Simulation summary

Calculations on LiCrV₂O₇ [C2] with HSE06 yield a calculated least direct gap of 3.18 eV.

Calculations on ABW-type CsZnPO₄ [P2₁/c] with r2SCAN yield a calculated least direct gap of 4.77 eV.

Calculations on C₁₀H₈IN₃NiO [C2/m] with r2SCAN+rVV10 yield a calculated least direct gap of 1.94 eV and a calculated band gap with spin-orbit coupling of 1.81 eV.

Calculations on In₁₂Ga₄Ir₂O₁₅ [Pnn2] with HSE06 yield a calculated least direct gap of 2.41 eV, a calculated band gap with spin-orbit coupling of 2.38 eV and a calculated least direct gap with spin-orbit coupling of 2.38 eV.

With HSE06, we obtain for Cs₂NiSF₆ [I4/mmm] a calculated least direct gap of 4.12 eV.

With HSE06, we obtain for (O2)PtF6 [R-3] a calculated least direct gap of 0.07 eV.

Calculations on C₂₀H₂₀N₆NiO₁₀ [P1̄] with HSE06 yield a calculated least direct gap of 2.48 eV.

With HSE06, we obtain for PdCrO4 [Cmmm] a calculated least direct gap of 1.75 eV.